Calculated properties

* AgAuMg (Cmcm): r²SCAN plasma frequency 6.97 eV, square root of the mean-square Fermi velocity 11.6 ×10⁵ m/s, ρλ 12.3 ×10⁻¹⁶ Ω m², minimum plasma energy ħω_p 6.61 eV, highest plasma frequency ωp in any direction 7.42 eV, resistivity × MFP along the best axis 11.3 ×10⁻¹⁶ Ω m²